Al1 C2 Hg1 Lu1 (#115) was studied in PBEsol (remark: doubtful: it includes the strain energy of another functional's geometry), where its heat of formation equals 0.6 eV atom⁻¹.
Rb2TeCl3Br3 (R3m) was studied in r2SCAN+rVV10 (remark: doubtful: it includes the strain energy of another functional's geometry), where its heat of formation equals -1.5 eV atom⁻¹.
SnSi2O6 (C222) was studied in PBEsol (remark: doubtful: it includes the strain energy of another functional's geometry), where its heat of formation equals -2.3 eV atom⁻¹.
Ba1 O6 Ru2 Sr1 (#44) was studied in r2SCAN (remark: doubtful: it includes the strain energy of another functional's geometry), where its heat of formation equals -2.0 eV atom⁻¹.
Within r2SCAN, Ca3 O4 V1 (#221) is found to have a heat of formation of -2.9 eV atom⁻¹.
Within r2SCAN, Sn1 Th1 (#221) is found to have a heat of formation of -0.4 eV atom⁻¹.
Hf1 O7 Sr3 Ti1 (#107) was studied in r2SCAN (remark: doubtful: it includes the strain energy of another functional's geometry), where its heat of formation equals -3.5 eV atom⁻¹.
Cd5 S5 Se1 Zn1 (#156) was studied in PBE, where its heat of formation equals -0.7 eV atom⁻¹.